Simulation summary

According to r2SCAN + SOC, příbramite (CuSbSe2) (space group Pnma) (remark: The undoped crystal's own electrons and holes change the coefficient by 10 μV/K or more up to 10¹⁸ per cm³ at 600 K and up to 10²⁰ at 900 K, and the second set's often at heavier doping and lower temperature too. Those values, of which some even have their sign reversed, hang on the gap, and on giving electrons and holes the same relaxation time. r2SCAN usually makes a gap too narrow) has an intrinsic carrier conc. (T = 300 K) of 1.3e+14 cm^-3.
According to GW (G0W0 from HSE06), Cu2Se2SnTe2Zn (space group C2) has a computed lowest direct bandgap of 0.82 eV.
At the HSE06 level, Ba6Ge2N (space group P21/c) shows a computed electronic band gap of 0.85 eV.
At the r2SCAN + SOC level, As4Cr3Ni (space group P2/m) shows a Ni orbital moment for magnetization along [−0.29 0 1] of 0.046 μ_B.
At the r2SCAN + SOC level, KMnCl3·2H2O (space group P-1) shows a Mn orbital moment for magnetization along [0.46 1 −0.66] of 0.005 μ_B and a Mn orbital moment for magnetization along [0.48 0.40 1] of 0.003 μ_B.
At the HSE06 + SOC level, electrons in Pb2ZrTiO6 (space group P4mm) shows a thermopower at room temperature for a doping level of 1e+18 cm⁻³ of -364 μV/K, a thermopower at room temperature for a doping level of 1e+19 cm⁻³ of -176 μV/K and a thermopower at room temperature for a doping level of 1e+20 cm⁻³ of -51 μV/K.
At the r²SCAN level, Ir-193 Mossbauer data on Ag2IrSn8 (space group P-1) shows a quadrupole splitting (QS) at the Ir site of -1.12 mm/s, an EFG tensor eigenvalue V_zz for Ir of -6.87 ×10²¹ V/m² and an electric field gradient asymmetry η at the iridium nucleus of 0.59.
According to r²SCAN, Pt2SiSn (space group Pmmn) has an EFG tensor eigenvalue V_zz for Pt of -16.8 ×10²¹ V/m², an electric field gradient asymmetry η at the platinum nucleus of 0.14 and an electric field gradient asymmetry η at the silicon nucleus of 0.00.
At the r2SCAN + SOC level, valence-band holes in SSc4Te5 (space group C2/m) (remark: The undoped crystal's own electrons and holes change the coefficient by 10 μV/K or more up to 10²¹ per cm³ at 300 K, up to 10²¹ at 600 K and up to 10²¹ at 900 K, and the second set's often at heavier doping and lower temperature too. Those values, of which some even have their sign reversed, hang on the overlap, and on giving electrons and holes the same relaxation time. r2SCAN can close a real gap) shows a thermopower at 900 K for a doping level of 1e+18 cm⁻³ of -5 μV/K, a thermopower at 900 K for a doping level of 1e+19 cm⁻³ of -5 μV/K and a thermopower at 900 K for a doping level of 1e+20 cm⁻³ of -1 μV/K.
According to r2SCAN + SOC, GdSc(BO3)2 (space group R-3) has a magnetocrystalline anisotropy constant of -0.066 MJ/m³ and a magnetic anisotropy energy (MAE) of -0.046 meV per magnetic atom.
At the r²SCAN level, the 197Au Mössbauer spectrum of CaMgAu2Al2 (space group P-3m1) shows a quadrupole splitting (QS) at the Au site of 1.92 mm/s, an EFG tensor eigenvalue V_zz for Au of 18.1 ×10²¹ V/m² and an electric field gradient asymmetry η at the gold nucleus of 0.00.
According to r²SCAN, RhAuSn4 (space group Pbam) has an EFG tensor eigenvalue V_zz for Au of -12.8 ×10²¹ V/m², an electric field gradient asymmetry η at the gold nucleus of 0.04, a magnitude of e²qQ/h at the Au site of 169 MHz and a highest ν_NQR(Au) of 84.5 MHz.
At the r2SCAN+rVV10 level, monoclinic potassium hexachlorotellurate(IV) shows a root-mean-square displacement of Te along one axis at 298 K of 0.147 Å.
At the r²SCAN level, Ir-193 Mossbauer data on CuFeIr2 (space group C2/m) shows a quadrupole splitting (QS) at the Ir site of 0.75 mm/s, an EFG tensor eigenvalue V_zz for Ir of 4.67 ×10²¹ V/m² and an electric field gradient asymmetry η at the iridium nucleus of 0.52.
According to HSE06 + SOC, CaCuS2SeY (space group Cmcm) has an undoped Seebeck coefficient at 900 K of -283 μV/K.
According to HSE06, Cl8Fe3K (space group C2/m) has a computed electronic band gap of 0.49 eV.